Computed values

At the r²SCAN level, a Ga atom (neighbours O at 1.81, 1.84 and 1.84 Å; H at 1.65 Å; nearest metal In at 2.97 Å; 1.65 Å from the defect) at an O vacancy holding one H (charge +1; as H on metal; the missing O was bonded to 1 Ga and 3 Zn; nearest metals Ga at 1.7 Å, Zn at 2.0 Å, Zn at 2.3 Å, Zn at 2.6 Å and Ga at 3.8 Å) in a-InGaZnO₄ at a low density of 4.75 g/cm³ (remark: such values missed their lab check; a learned potential made the glass) shows a quadrupole interaction constant C_Q of the ⁷¹Ga nucleus of 15.5 MHz and a quadrupolar asymmetry of 0.45.